## a parallel bilayer of SnSe2 on ZrSe2 with its upper layer shifted 1/6 of the cell's long diagonal from AbC CaB stacking, sites lettered from the bottom, anions in capitals, strained to a common lattice, AbC AbC is at 1/3
r2SCAN+rVV10 results
remark: not checked against measurements
energy relative to AbC AbC stacking: 53.03 meV per unit cell
interlayer spacing between the facing atomic planes: 3.479 Å
electrostatic potential step (vacuum above minus below): 70.9 mV

## parallel bilayer of HfSe2 on ZrSe2 with its upper layer shifted 1/6 of the cell's long diagonal from AbC CaB stacking, sites lettered from the bottom, anions in capitals, strained to a common lattice, AbC AbC is at 1/3
r2SCAN+rVV10 results
remark: not checked against measurements
energy relative to AbC AbC stacking: 53.95 meV per unit cell
interlayer spacing between the facing atomic planes: 3.463 Å
electrostatic potential step (vacuum above minus below): 36.3 mV

## parallel bilayer of ZrSe2 in AbC CaB stacking, sites lettered from the bottom, anions in capitals
r2SCAN+rVV10 results
remark: not checked against measurements
energy relative to AbC AbC stacking: 85.13 meV per unit cell
interlayer spacing between the facing atomic planes: 3.689 Å

## a parallel bilayer of SnSe2 in AbC CaB stacking, sites lettered from the bottom, anions in capitals
r2SCAN+rVV10 results
remark: not checked against measurements
energy relative to AbC AbC stacking: 84.91 meV per unit cell
interlayer spacing between the facing atomic planes: 3.868 Å

## parallel bilayer of PtSe2 on HfSe2 midway between AbC AbC and AbC BcA stacking, sites lettered from the bottom, anions in capitals, strained to a common lattice
rev-vdW-DF2 results
remark: not checked against measurements; sensitive to the choice of valence shells
energy relative to AbC AbC stacking: 35.00 meV per unit cell
interlayer spacing between the facing atomic planes: 3.132 Å